Calculated properties

thermal AB-cycle ALD of CoSi2 (A = Co(CO)3(NO), B = Si3H8) on Co/Si-terminated CoSi2(110), doses: 10 Pa for 2 s then 100 Pa for 10 s, with 5 s purges
functional: a mean-field microkinetic model on RPBE//rev-vdW-DF2 (worse than guessing on published processes)
remark: this model missed its lab check; the model has no sink for the precursor's carbon, so any that stays limits growth; saturation is unsure, as dense layers rebuild the surface; no growth of CoSi2, with solid SiO2 favoured; that may be false, as this functional puts deposition too far uphill; not yet steady
net per-cycle Co growth at 400 °C: 0.11 atoms/nm²
net per-cycle Si growth at 400 °C: 0.22 atoms/nm²

three-step thermal ALD of Co on the Co(0001) surface with sequential Co2(CO)8, O2 and CH3OH exposures, doses: 10 Pa for 2 s then 100 Pa for 10 s then 100 Pa for 10 s, with 5 s purges
functional: a mean-field microkinetic model on RPBE//rev-vdW-DF2 (worse than guessing on published processes)
remark: this model missed its lab check; the model has no sink for the precursor's carbon, so any that stays limits growth; saturation is unsure, as dense layers rebuild the surface; unlimited, CVD-like growth from an endless supply of gas
net per-cycle Co growth at 100 °C: 2300 atoms/nm²
net per-cycle Co growth at 200 °C: 110000 atoms/nm²
net per-cycle Co growth at 300 °C: 170000 atoms/nm²
net per-cycle Co growth at 400 °C: 140000 atoms/nm²